First-principles data

Within LDA, vanadium tin sulfide (VSnS₄) [P3̄m1] (+2% strain applied along the [11̄00] axis) is found to have a volume of 18.9 Å³/atom.

Nb₄CN₃ [Imm2] (+3.6% strain applied along the [010] axis) was studied in PBEsol, where its volume equals 11.0 Å³/atom.